r2SCAN+rVV10//rev-vdW-DF2 run on BH2OH on the (111) surface of molybdenum (remark: the same calculation in rev-vdW-DF2 missed its lab check on binding energies) finished: harmonic free energy of adsorption at 10 Pa (200 °C) = -0.96 eV, harmonic free energy of adsorption at 10 Pa (300 °C) = -0.70 eV, harmonic free energy of adsorption at 10 Pa (400 °C) = -0.44 eV